DFT results

Calculations on PdCu2Au6 (space group C2/m) with r²SCAN yield a closest Cu–Au contact distance of 2.66 Å, a first-neighbor distance r(Cu–Cu) of 2.66 Å and a closest Pd–Au contact distance of 2.85 Å. Calculations on Ba4Os6O18Cl (space group I23) with r²SCAN yield a closest Os–O contact distance of 1.96 Å, a closest Ba–O contact distance of 2.67 Å and a closest Ba–Cl contact distance of 3.01 Å. With r2SCAN+rVV10, we obtain for BaTeSe3 (space group P21/m) a closest Te–Se contact distance of 2.50 Å and a closest Ba–Se contact distance of 3.37 Å. Calculations on MnWN2 (space group Pbcm) with r²SCAN yield a closest W–N contact distance of 2.12 Å and a closest Mn–N contact distance of 2.16 Å.